Crystal; Symmetry; Method; Electrons' onset of fast impact ionisation by G0W0 [eV]; Calculated band gap by G0W0, as the ionisation rates use it [eV]; Holes' onset of fast impact ionisation by G0W0 [eV]; Lifetime of electrons 15 eV above the conduction bottom by G0W0 [fs]
Bi2Ge2Se5; P-3m1; G0W0@r2SCAN; 3.92; 0.83; 3.5; 0.46